Calculated properties

amorphous SiO2 with 4.1 OH per nm², etch step (*O)3SiF + HF(g) + NH3(g) → (*O)2SiF2 + *OH + NH3(g) (HF breaking the Si-O back bond, with NH3 as the proton's relay), at a site where one Si atom starts bonded to F at 1.59, O at 1.60, O at 1.63, O at 1.63 Å, 1.45 nm² cell by transition-state theory on r2SCAN+rVV10 (remark: this method missed its lab check on barriers; one patch of a glass that a learned potential made; one site of one small amorphous model; the products lie above the transition state; the reference surface relaxed to a lower form; the surface is metastable, as it has a lower form) -> log10 of the surface reaction rate constant in s⁻¹ at 25 °C, from the adsorbed state 4.4, log10 of the surface reaction rate constant in s⁻¹ at 250 °C, from the adsorbed state 8.2, log10 of the surface reaction rate constant in s⁻¹ at 600 °C, from the adsorbed state 10.2